DFT results

Si (elemental silicon), substitutional tantalum, charge -1, spin 1, about Td symmetry, nucleus: Si with 4 Si at 2.35 to 2.36 Å, 7.72 Å from the atom with the most spin, mean of 12 alike / PBEsol on HSE06 geometries / net spin within the atom's Voronoi cell: 0.003 electrons
3C-SiC [F-43m], vacancy of C next to a vacancy of Si, 3C polytype, charge -1, spin 1/2, about Cs symmetry, nucleus: Si with 4 C at 1.88 to 1.89 Å, 4.63 Å from the atom with the most spin, mean of 2 alike / r2SCAN on HSE06 geometries / net spin within the atom's Voronoi cell: 0.006 electrons
monoclinic hafnium dioxide, sodium incorporated on the hafnium sublattice, charge -2, spin 1/2, about C1 symmetry, nucleus: Hf with 7 O at 2.05 to 2.23 Å, 3.16 Å from the atom with the most spin / r2SCAN on HSE06 geometries (remark: this charge is never the stable one) / net spin within the atom's Voronoi cell: -0.003 electrons